At the DFT-r2SCAN level, Pd3NiS4 (P42/m) shows a bulk over shear modulus of 3.40, a longitudinal sound speed of 5.28 km/s, a transverse sound speed of 2.43 km/s, a mean sound speed of 2.73 km/s, a Debye temperature of 318 K and a minimum lattice thermal conductivity of 0.86 W/(m K). According to DFT-r2SCAN, GaAuSc2 (P4/mmm) has a quadrupole coupling size (Ga) of 2.12 MHz and a highest NQR line (Ga) of 1.06 MHz. According to DFT-r2SCAN, Cr2La2Si2N (C2/m) (remark: metallic, and in good metals electrons carry most of the heat) has a bulk over shear modulus of 1.44, a longitudinal sound speed of 5.65 km/s, a transverse sound speed of 3.39 km/s, a mean sound speed of 3.75 km/s, a Debye temperature of 421 K and a minimum lattice thermal conductivity of 0.98 W/(m K). According to r2SCAN+U, V5F11 (P21/c) has an energy of formation of -2.96 eV per atom.